Computed values

At the r2SCAN+rVV10 level, Tl2DyBiS4 in P2/m shows an electron mass (at 2° from [101]) of 0.18 m_e, an electron mass (along b) of 0.21 m_e and an electron mass (at 8° from [10−1]) of 0.80 m_e.

At the r2SCAN+rVV10 level, CeGdO2I2 in P4mm shows an electron mass (in the ab plane) of 2.2 m_e.

According to r2SCAN+rVV10, Cu2HgI3Cl in Cm has an electron mass (along b) of 0.20 m_e, an electron mass (at 19° from [10−1]) of 0.21 m_e and an electron mass (at 2° from [101]) of 0.61 m_e.

At the r²SCAN level, Ac5Ru2O12 in C2/m shows an electron mass (along b) of 5.9 m_e.

At the r2SCAN+rVV10 level, AgAuSe in Cc shows an electron mass (along b) of 0.19 m_e, an electron mass (along c) of 0.23 m_e and an electron mass (normal to the bc plane) of 0.42 m_e.

According to r2SCAN+rVV10, WO2F2 in Cc has an electron mass (along c) of 0.39 m_e and an electron mass (along b) of 1.2 m_e.

According to r²SCAN, natisite-type Li2TiGeO5 has an electron mass (in the ab plane) of 2.9 m_e and an electron mass (along c) of 9.0 m_e.

At the r²SCAN level, RbKMgH4 in Cmcm shows an electron mass (along c) of 0.45 m_e, an electron mass (along a) of 0.50 m_e and an electron mass (along b) of 0.53 m_e.

According to r²SCAN, CuCrSnS4 in Imma has an electron mass (along c) of 0.51 m_e, an electron mass (along b) of 0.64 m_e and an electron mass (along a) of 0.73 m_e.

At the r²SCAN level, Ba2BiTcO6 in I4/m shows an electron mass (in the ab plane) of 1.8 m_e and an electron mass (along c) of 45 m_e.

According to r²SCAN, KAlH4 in I41/a has an electron mass (in the ab plane) of 0.56 m_e and an electron mass (along c) of 1.9 m_e.

At the r²SCAN level, Ba2AcSbO6 in C2/m shows an electron mass (at 13° from the normal to the ab plane) of 0.41 m_e, an electron mass (along b) of 0.42 m_e and an electron mass (at 13° from a) of 0.45 m_e.

At the r2SCAN+rVV10 level, Rb2AgCaCl5 in Cmc21 shows an electron mass (along a) of 0.44 m_e, an electron mass (along c) of 0.48 m_e and an electron mass (along b) of 0.58 m_e.

According to r²SCAN, Rb3Cd2PdF9 in P-3m1 has an electron mass (in the ab plane) of 2.6 m_e.

At the r2SCAN+rVV10 level, Tl2Ce2MnS6 in C2/m shows an electron mass (along b) of 48 m_e.

According to r²SCAN, Na2GeP2 in Ibam has an electron mass (along a) of 0.52 m_e, an electron mass (along b) of 0.55 m_e and an electron mass (along c) of 2.9 m_e.

According to r2SCAN+U+rVV10, CsCoBr3 in C2/m has an electron mass (along c) of 14 m_e and an electron mass (along b) of 29 m_e.

According to r²SCAN, Na4PuO4 in C2/m has an electron mass (at 19° from c) of 0.85 m_e, an electron mass (along b) of 0.93 m_e and an electron mass (at 19° from the normal to the bc plane) of 1.1 m_e.

At the r2SCAN+U level, Sr8V6O19 in C2 shows an electron mass (along [10−1]) of 3.4 m_e and an electron mass (along [101]) of 12 m_e.

At the r²SCAN level, magnesium pyroborate (Mg2B2O5) in P1 shows an electron mass (at 22° from the normal to the bc plane) of 0.41 m_e, an electron mass (at 16° from [1−11]) of 0.50 m_e and an electron mass (at 8° from b) of 0.58 m_e.

At the r²SCAN level, YSc2IO8 in Cmmm shows an electron mass (along a) of 0.55 m_e, an electron mass (along b) of 0.83 m_e and an electron mass (along c) of 1.4 m_e.

According to r2SCAN+rVV10, InGaSeS2 in Cmc21 has an electron mass (along a) of 0.22 m_e, an electron mass (along c) of 0.22 m_e and an electron mass (along b) of 0.23 m_e.

At the r2SCAN+rVV10 level, BaAgP in P-6m2 shows an electron mass (in the ab plane) of 1.7 m_e and an electron mass (along c) of 1.0 m_e.

According to r²SCAN, sternbergite (AgFe2S3) has an electron mass (along a) of 0.82 m_e, an electron mass (along c) of 1.6 m_e and an electron mass (along b) of 2.1 m_e.

According to r²SCAN, CaLaPuN3 in P21/m has an electron mass (along c) of 0.71 m_e, an electron mass (along a) of 1.4 m_e and an electron mass (along b) of 1.4 m_e.

At the r2SCAN+rVV10 level, Cs2NaLiSe2 in Ibam shows an electron mass (along a) of 0.50 m_e, an electron mass (along c) of 0.50 m_e and an electron mass (along b) of 3.9 m_e.

According to r2SCAN+rVV10, Tl4SiS4 in Cc has an electron mass (along b) of 0.59 m_e, an electron mass (at 12° from [101]) of 0.68 m_e and an electron mass (at 18° from [10−1]) of 1.6 m_e.

At the r²SCAN level, BaSeF6 in R-3m shows an electron mass (in the ab plane) of 2.4 m_e and an electron mass (along c) of 1.2 m_e.

According to r²SCAN, terbium disulfide (TbS2) in P21/c has an electron mass (along c) of 0.31 m_e, an electron mass (along b) of 0.33 m_e and an electron mass (along a) of 0.56 m_e.

At the r2SCAN+rVV10 level, K2NbI2Br4 in C2/m shows an electron mass (at 8° from a) of 1.7 m_e, an electron mass (at 8° from the normal to the ab plane) of 2.3 m_e and an electron mass (along b) of 2.7 m_e.

According to r²SCAN, Cs2K3PuO6 in C2/m has an electron mass (at 3° from [10−1]) of 15 m_e, an electron mass (at 9° from [101]) of 28 m_e and an electron mass (along b) of 38 m_e.

At the r²SCAN level, Sr2SnO(PO4)2 in C2/c shows an electron mass (at 9° from [101]) of 0.58 m_e, an electron mass (at 4° from [10−1]) of 0.69 m_e and an electron mass (along b) of 0.91 m_e.